ωB97M-V//ωB97X-D3(BJ) gives the gas-phase dissociation Si(CH2tBu)F3⁺ (in loosely held pieces) → SiF3⁺ + CH2tBu (remark: not checked against measurements) a dissociation energy at 0 K of 3.54 eV.
DFT (r2SCAN) predicts that interstitial Ar in rhombohedral BaTiO3 (remark: the guest may have taken a host atom's site) has a net atomic charge of Ar from Bader analysis, defect charge state +3 of -0.03 e, a net atomic charge of Ar from Bader analysis, defect charge state +2 of -0.02 e and a net atomic charge of Ar from Bader analysis, defect charge state 0 of -0.04 e.
r2SCAN + Kubo-Greenwood on PBEsol geometries gives O atoms randomly occupying interstitial sites in Pd2Si (space group P-62m, No. 189) (concentration of 3.2 per 100 host sites, no thermal vibrations, isotropic average) (remark: not checked against measurements; part may come from the host's own distortion; many defects may have changed form on relaxing; a cell changed shape, which a film might not allow) an electrical resistivity in the T → 0 limit of 117 μΩ-cm and a ρ_res/c (c = defect concentration) of 37 μΩ cm per % of sites.
optB88-vdW//r2SCAN+rVV10 gives a full inhibitor layer of tris(dimethylamino)(methyl)silane (bound by SiMe(NMe2)3 → SiC7H20N3* + ½ H2) on clean (111) facet of Cu (inhibitor coverage 2.0 nm⁻² (molecules), 1.48 nm² cell) (remark: r2SCAN+rVV10 missed its lab check on layers' densities and losses; the full layer is unfavourable at 200 °C and 100 Pa; this layer may not form) a total reaction energy of the layer divided by its number of molecules of -0.26 eV and a reaction energy of re-inserting the least stable molecule into the layer of -0.31 eV.
optB88-vdW//rev-vdW-DF2 gives BH2Cl adsorbed on Ru(0001) (remark: the same calculation in rev-vdW-DF2 missed its lab check) an adsorption energy (negative values indicate binding) of -2.43 eV and a formation energy referenced to gas-phase BH3, HCl and H2 of -3.39 eV.
hybrid DFT (HSE06) gives interstitial O in a stack of amorphous HfO2 between TaN(001) electrodes (3.3 Å inside the electrode from interface 1, 8.0×10¹³ per cm²) (remark: one site in one model; includes a wider rearrangement of the stack; not checked against measurements) an E_f at the electrode's EF (O2 molecule reference) of -0.53 eV.
HSE06-D3(BJ)//r2SCAN+rVV10 gives the etch step (*O)3Si(OH) + H2O(g) + H2O(g) → (*O)2Si(OH)2 + *OH + H2O(g) (H2O breaking the Si-O back bond, with a second H2O as the proton's relay) on α-cristobalite SiO2(101) with 4.9 Q3 silanols per nm² (surface unit cell of 1.63 nm²) (remark: r2SCAN+rVV10 missed its lab check on barriers; a better way to the gas may need less; a higher saddle may lie on the way) a maximum energy climb along the path through desorption, from any state to a later one of 1.84 eV.
PBEsol ΔSCF on r2SCAN+rVV10 geometries gives a C atom (in C2H7AlN; bonded to 3 H and C) of the adsorbed product of the step N-AlEt2* + NH3 → N-AlEt(NH2)* + C2H6 (earlier: AlEt3 monomer binds at N-H and loses Et as C2H6) on β-Si3N4(0001) with 6.0 NH2 and 6.0 NH per nm² (coverage 0.67 per nm²) (remark: its lab check passed, but had no case like this; the product may have lower forms) a C 1s core-level binding energy (CLBE, from the surface's pre-adsorption vacuum level, aligned to one measured peak) of 289.02 eV.
DFT (r2SCAN) predicts that the W/W2C/W trilayer of bcc W(110) and approximately 10 Å of W2C quenched from the melt (energetically most favorable of 3 small supercell samples, bottom-to-top layer order, in-plane alignment with close-packed rows parallel) (remark: this method missed its lab check; a learned potential made the glass; the film has reacted with the leads) has a W_sep,rigid at the weakest cut of 5.83 J m-2, a work of separation with relaxation, at the weakest rigid cut of 4.71 J m-2, a rigid work of adhesion of the bottom W/W2C interface of 6.85 J m-2 and a rigid work of separation between the W2C and the upper W of 5.83 J m-2.
transition-state theory on rev-vdW-DF2//r2SCAN+rVV10 predicts that the reaction Mo(NtBu)2(NMe2)2 → Mo(NtBu)2(NMe2)* + NMe2* (Mo(NtBu)2(NMe2)2 = bis(tert-butylimido)bis(dimethylamido)molybdenum) at a full inhibitor layer of 3-hexyne (bound by hexyne → C6H9* + ½ H2; 3.3 per nm²) on bare Mo(110) (1.54 nm² cell, gas at 10 Pa) (remark: not checked against measurements; from a constrained structure, not a true saddle; its electronic state is in doubt; the final products' energy is unknown; with estimated vibrations) has a log10 of the site-normalised net rate (s⁻¹) at 150 °C, parallel reactions not considered of -46.3, a log10 of the site-normalised net rate (s⁻¹) at 250 °C, parallel reactions not considered of -38.9 and a log10 of the site-normalised net rate (s⁻¹) at 350 °C, parallel reactions not considered of -33.8.
ωB97M-V//ωB97X-D3(BJ) gives gaseous PtCl2(CO)2 (name: dicarbonyldichloroplatinum) a proportion of C 2p character in the extra electron's orbital in the optimised anion structure of 30 %, a proportion of Pt 5d character in the extra electron's orbital in the optimised anion structure of 21 %, a proportion of Cl 3p character in the extra electron's orbital in the optimised anion structure of 18 %, a proportion of O 2p character in the extra electron's orbital in the optimised anion structure of 16 %, a proportion of C 2s character in the extra electron's orbital in the optimised anion structure of 9 % and a root-mean-square radius of the excess electron's orbital at the optimized anion geometry of 2.2 Å.
LAK ΔSCF on r2SCAN geometries predicts that an O atom (neighbours Zn at 1.89 Å (which has 4 O), In at 2.18 Å (5 O), In at 2.20 Å (5 O), In at 2.24 Å (6 O); 2.63 Å from the defect) at interstitial H (charge -1; as H on metal; nearest metals In at 1.8 Å, In at 2.3 Å, Ga at 3.2 Å, Zn at 3.5 Å and Ga at 3.5 Å) in amorphous InGaZnO4 of low density (5.53 g/cm³) (remark: not checked against measurements; a learned potential made the glass; usually not the lowest form at this charge; without the cell's charged background, about 0.2 eV higher per unit of positive charge) has an O 1s BE shift vs. mean O BE of the defect-free film of -0.76 eV.
ωB97M-V/C-PCM//B3LYP-D4 predicts that the aqueous cleavage of the Si-Cl bond of Si(SiH3)3-Cl (a cluster model of silicon after a halogen's etch) by HO2⁻ (keeping its O-O bond) (explicit solvation by 3 further H2O, 1 mol dm⁻³ etchant, by an associative mechanism) (remark: this method missed its lab check; no saddle was found, so a constrained structure stands in for it; in ωB97M-V/SMD it lies below a neighboring minimum, so is no barrier from that side) has a Gibbs energy of activation Δ‡G for TS1 measured from the isolated reactants (formation of the Si-O bond, 25 °C) of 28.5 kJ/mol.
ωB97M-V//ωB97X-D3(BJ) predicts that the gas-phase dissociative ionization e⁻ + Ru(cod)(CO) → Ru(CO) + cod⁺ + 2 e⁻ (cod: 1,5-cyclooctadiene) (remark: not checked against measurements) has a 0 K thermochemical threshold energy of 11.02 eV.
ωB97M-V/SMD//B3LYP-D4 predicts that H3PO4-assisted hydrolysis of the Si–N bond in the silicon nitride cluster model Si(NHSiH3)3-NH2 in aqueous solution (explicit solvation by 3 further H2O, 1 mol dm⁻³ etchant, by an associative mechanism) (remark: this method missed its lab check; ωB97M-V's Si-N barriers are far below those from measured etch rates) has a gas-phase electronic component of the free-energy barrier at 25 °C of -33.8 kJ/mol, a continuum solvation contribution to the Gibbs energy of activation at 25 °C of 90.2 kJ/mol, a ΔZPE‡ at 25 °C of -3.7 kJ/mol, a thermal enthalpy term in the activation free energy at 25 °C of -1.8 kJ/mol and an activation entropy term −TΔS‡ at 25 °C of 3.0 kJ/mol.
ωB97M-V//ωB97X-D3(BJ) predicts that the gas-phase ion-pair formation e⁻ + Mo(C2Me2)(CO)4 → Mo(C2Me2)(CO)3⁻ + CO⁺ + e⁻ (C2Me2: 2-butyne) (remark: not checked against measurements) has a 0 K thermochemical threshold energy of 14.13 eV.